Computed values

Q: What does r2SCAN meta-GGA give for a Li-on-Hf substitution (LiHf) in monoclinic HfO2 [P21/c, No. 14] (spin-polarized, total moment 1 μB at charge state -2 and 0 μB at charge state -3) (remark: one charge is never the lowest (negative U); from an extrapolated curve; such values missed their lab check)?
A: The relaxation energy (charge -2, from the geometry of charge -3) is 0.76 eV and the Huang Rhys factor (charge -2, from the geometry of charge -3) is 21.